First-principles data

When zirconium-site scandium (ScZr) in ZrMo2 (I41/amd) (12.5% Sc doping, -0.8% biaxial strain in the (001) plane) is calculated with DFT (PBEsol), the unit cell dimension a is 5.282 Å. When CaMn2PAs (P3m1) is calculated with DFT-LDA, the unit cell dimension a is 3.745 Å, the unit cell dimension c is 6.737 Å, the mass density is 5.191 g/cm3, the average nearest-neighbor distance is 2.351 Å and the shortest nearest-neighbor distance is 2.177 Å. We ran DFT (PBE) on InAl4P5 (Cm) and found that its unit cell dimension a is 6.842 Å, its lattice constant b is 3.960 Å, its unit cell dimension c is 16.31 Å, its mass density is 2.865 g/cm3, its average nearest-neighbor distance is 2.394 Å and its average distance between In and its 4 nearest neighbours is 2.516 Å. When Hf3SSe5 (R3) is calculated with r2SCAN+D3(BJ), the unit cell dimension a is 6.447 Å, the unit cell dimension c is 18.50 Å, the mass density is 7.201 g/cm3, the average nearest-neighbor distance is 2.604 Å and the mean interlayer spacing ⟨d⟩ is 6.165 Å. We ran DFT (PBE) on tantalum-site niobium (NbTa) (next to 4 Mo, 5 Ta and 5 W) in Ta2W2Mo (I4mm) (10% Nb doping, +3% biaxial strain in the (001) plane) and found that its unit cell dimension a is 3.319 Å, its unit cell dimension c is 15.79 Å, its mean distance between the dopant and its 14 nearest neighbours is 3.021 Å and its relative change in volume per atom is 0.029 %. We ran DFT (PBE) on zinc-site indium (InZn) (site 1 of 4) in Hg2Zn2S3Se (P3m1) (sublattice concentration 1/12) and found that its unit cell dimension a is 4.101 Å, its unit cell dimension c is 27.14 Å, its mean distance between the dopant and its 4 nearest neighbours is 2.638 Å and its relative change in volume per atom is 1.648 %. When ordered InP0.4As0.6 (Cm) is calculated with DFT (PBE), the unit cell dimension a is 7.467 Å, the lattice constant b is 4.311 Å and the unit cell dimension c is 17.78 Å. We ran DFT (PBEsol) on Pb8SSe3Te4 (C2/m) and found that its unit cell dimension a is 15.29 Å, its lattice constant b is 8.833 Å and its unit cell dimension c is 7.651 Å.